The (001) surface of MgB2C2 in Pbcm was studied in r2SCAN meta-GGA, where its surface energy σ equals 1.53 J/m^2.

scandium cobalt silicide (ScCoSi) in Pnma, no. 62 was studied in r2SCAN meta-GGA, where its heat of formation equals -0.74 eV atom⁻¹.

Within r2SCAN meta-GGA, lead thorium hafnium oxide (Pb5ThHf4O15) in R3c, no. 161 is found to have a heat of formation of -2.75 eV atom⁻¹.

Ni2ZnSi in Fm-3m was studied in r2SCAN meta-GGA, where its bulk elastic modulus equals 199 GPa.

Within evGW0, La4O4TeSe in P-3m1, no. 164 is found to have a calculated E_gap of 2.89 eV.

Within HSE06 hybrid DFT, lanthanum gallium selenide (La3Ga2Se7) in P3, no. 143 is found to have a calculated smallest direct band-gap energy Eg,dir of 2.23 eV and a calculated band-gap energy (incl. SOC) of 2.15 eV.

intermetallic Ca2Sm3Pt3 in P63/mcm, no. 193 was studied in r2SCAN meta-GGA, where its heat of formation equals -0.96 eV atom⁻¹.

intermetallic Zr2Cu2Ga3 in Cmcm, no. 63 was studied in r2SCAN meta-GGA, where its bulk elastic modulus equals 130 GPa.

The (01-12) face of cobalt aluminum oxide (Co7AlO12) in R-3, no. 148 (spin-unpolarized) was studied in r2SCAN meta-GGA, where its surface energy σ equals 2.50 J/m^2.

intermetallic CrCo2Pt4 in C2/m, no. 12 was studied in r2SCAN meta-GGA, where its V/N equals 14.0 Å^3/atom.

lutetium niobium carbide (Lu3Nb6C8) in P-31m, no. 162 was studied in r2SCAN meta-GGA, where its net magnetization equals 0.00 μB per atom.

Within r2SCAN meta-GGA, NaTi3Ru3AlTe in I-4m2, no. 119 is found to have a mass per unit volume of 6.49 g/cm3, an E_compound − E_competing phases of 71 meV per atom, a cohesive energy of 5.25 eV atom⁻¹ and a DOS at the Fermi level of 0.28 per eV per atom.